Calculated properties

calcium indium lead bromide CaIn₂PbBr₆ (R3)
functional: DFT (PBEsol)
enthalpy of formation: -1.23 eV atom⁻¹

AlGa₂InSb₂As₂ (Cm)
functional: r²SCAN+SOC
enthalpy of formation: -0.33 eV atom⁻¹

Cu2HgGeTe2SSe (Cm)
functional: DFT (r2SCAN)
enthalpy of formation: -0.22 eV atom⁻¹

Mg₃CdS₃Se (Pmm2)
functional: r²SCAN+D3(BJ)
enthalpy of formation: -1.43 eV atom⁻¹

Y-Zn-Pt compound Y₂ZnPt₃ (R3̄m)
functional: rVV10
enthalpy of formation: -1.00 eV atom⁻¹

cesium sodium gold oxide Cs₂NaAuO (P4/mmm)
functional: PBEsol+D3
enthalpy of formation: -0.76 eV atom⁻¹

scandium titanium nitride ScTiN (P6̄m2)
functional: hybrid DFT (HSE06)
enthalpy of formation: -1.22 eV atom⁻¹

calcium yttrium indium sulfide CaY₂InS (P4/mmm)
functional: SevenNet-0 (machine-learned potential)
enthalpy of formation: -0.94 eV atom⁻¹

Ge₃Pb₃C₂ (Cm)
functional: hybrid DFT (HSE06)
enthalpy of formation: 0.77 eV atom⁻¹

LaAcCs₂Se₂S₂ (P2/m)
functional: rev-vdW-DF2
enthalpy of formation: -1.93 eV atom⁻¹

ZrNb3O6 (R-3)
functional: BLYP
remark: doubtful: it includes the strain energy of another functional's geometry
enthalpy of formation: -2.76 eV atom⁻¹

MgLuNO (Pmma)
functional: BEEF-vdW
enthalpy of formation: -2.13 eV atom⁻¹

CuSbF₆ (R3̄)
functional: DFT (PBEsol)
enthalpy of formation: -1.98 eV atom⁻¹

SnZnSe2 (Cm)
functional: BEEF-vdW
enthalpy of formation: -0.49 eV atom⁻¹

Zr2InC (R-3m)
functional: TM
enthalpy of formation: -0.80 eV atom⁻¹

sodium barium phosphide NaBaP (P4/nmm)
functional: PET-OMat-S (machine-learned potential)
enthalpy of formation: -0.76 eV atom⁻¹